tetragonal ordered ZnSe₀.₂S₀.₈ in I4̄, No. 82
functional: HSE06
calculated smallest valence-to-conduction band separation at the same k-point: 3.15 eV
calculated fundamental gap including spin–orbit effects: 3.10 eV

double perovskite IrFeCa₂O₆
functional: HSE06
calculated smallest valence-to-conduction band separation at the same k-point: 1.43 eV